DFT results

With DFT-r2SCAN, we obtain for the (100) Sc3FeSi3 surface (space group C2/m) (half a plane of Sc termination above half a plane of Si, half a plane of Si, half a plane of ScFe, half a plane of ScFe, half a plane of Si, Si, Sc, half a plane of Si, half a plane of Sc and Sc) a moment within spheres of topmost atoms (Fe) of 1.80 μB.